DFT results

r²SCAN+rVV10 gives monoclinic CdMg₂Te₃ [Cc] a computed min. direct gap of 2.40 eV.